Calculated properties

[PET-OMat-S (machine-learned potential)] alpha-strontium disilicide, -4.5% biaxial strain in the (111) plane (remark: without LO-TO splitting): highest optical phonon frequency at Γ = 446 1/cm
[GGA-PBE] RbSn2AsBr2 (P-6m2, hexagonal) (remark: without LO-TO splitting): highest optical phonon frequency at Γ = 153 1/cm